DFT results

- mullite-type Bi2Al4O9, Al and Bi on each other's sites, charge: 0: r²SCAN defect formation energy E_form of a closely spaced antisite pair 3.06 eV
- C14H6K2O18Tb2 (P-1), N_O, site 2i at 0.48 0.93 0.21: DD-RSH-CAM (remark: 4f levels left out) E(1+/0) - E_VBM 4.27 eV, E_CBM - E(1+/0) 2.34 eV
- 4H-SiC (P63mc), As_Si–O_i pair: r²SCAN binding energy E_b for As_Si¹⁺ + O_i⁰ → (As_Si–O_i)¹⁺ (isolated defects minus complex) 0.07 eV, binding energy E_b for As_Si¹⁺ + O_i²⁻ → (As_Si–O_i)¹⁻ (isolated defects minus complex) 0.72 eV
- α-SnS, In_Sn: r2SCAN+rVV10 with HSE06 band edges E_ZPL (electron capture, initial charge 0) 0.86 eV, reorganisation energy λ for electron capture by a centre of charge 0 0.34 eV, mean phonon energy of the q → q − 1 electron-capture transition with q = 0 24 meV, S (Huang–Rhys, lower bound) for e⁻ capture at q = 0 14.2, classical barrier height E_b for radiationless electron capture at defect charge 0 0.19 eV, PL peak position for radiative electron capture by the 0 charge state 0.51 eV
- ThP2O6F2 (P-3m1): r2SCAN+rVV10 formation energy relative to the convex hull 31 meV/atom, atomization energy per atom 6.03 eV per atom, crystal density 4.63 g cm⁻³, SOC-corrected formation energy -3.096 eV per atom
- MgGe0.625Si0.375N2 (Pna21), random alloy: r²SCAN volume per atom 11 Å^3/atom
- CdInPS (R3m), Mg on In's site: r2SCAN+rVV10 with HSE06 band edges E(0/1-) - E_VBM 0.06 eV, E_CBM - E(0/1-) 1.52 eV
- ScHfCoIr (F-43m), (111) surface, ending in Co over Hf: r²SCAN electron work function 3.7 eV
- β-Li3TaO4, Li_Ta: HSE06 E(3+/2+) - E_VBM 0.41 eV, E_CBM - E(3+/2+) 5.80 eV, E(1-/2-) - E_VBM 2.59 eV, E_CBM - E(1-/2-) 3.62 eV, E(2-/4-) - E_VBM 3.10 eV, E_CBM - E(2-/4-) 3.11 eV
- Mg4ZrN4 (P-1), N vacancy, site 2i at 0.02 0.32 0.88: r2SCAN with HSE06 band edges (remark: further charges may be stable) E(3+/2+) - E_VBM 1.14 eV, E_CBM - E(3+/2+) 1.27 eV, E(2+/1+) - E_VBM 1.26 eV, E_CBM - E(2+/1+) 1.15 eV, E(1+/0) - E_VBM 2.38 eV, E_CBM - E(1+/0) 0.03 eV
- alpha-Li5AlO4, Mg_Al: HSE06 (remark: further charges may be stable) E(1+/0) - E_VBM 0.82 eV, E_CBM - E(1+/0) 5.81 eV, E(0/1-) - E_VBM 1.26 eV, E_CBM - E(0/1-) 5.37 eV
- β-Si3N4, Mg_Si–H_i pair: HSE06 metastable E(1-/2-) - E_VBM 5.77 eV, metastable E_CBM - E(1-/2-) 0.01 eV, metastable E(2-/3-) - E_VBM 3.58 eV, metastable E_CBM - E(2-/3-) 2.19 eV
- monoclinic HfO2, Va_O migration, charge state +2: r²SCAN (remark: not checked against measurements) migration barrier for the second-shortest hop (2.57 Å) 0.34 eV
- Zr2Ga3 (Fdd2), (010) surface, ending in half a plane of Ga over Zr: r²SCAN average surface stress (f_xx + f_yy)/2 (positive in tension) 1.8 N/m
- SrGaAlS4 (P4/nbm), Ga_Sr: r2SCAN with HSE06 band edges (remark: further charges may be stable) E_ZPL (electron capture, initial charge +1) 2.29 eV, reorganisation energy λ for electron capture by a centre of charge +1 0.91 eV, mean phonon energy of the q → q − 1 electron-capture transition with q = +1 31 meV, S (Huang–Rhys, lower bound) for e⁻ capture at q = +1 29.1, classical barrier height E_b for radiationless electron capture at defect charge +1 0.53 eV, PL peak position for radiative electron capture by the +1 charge state 1.38 eV
- Mg2Pd4Ga3 (C2/m), (010)-oriented surface, Mg2Pd4Ga3-terminated, with Mg2Pd4Ga3 beneath: r²SCAN electron work function 4.4 eV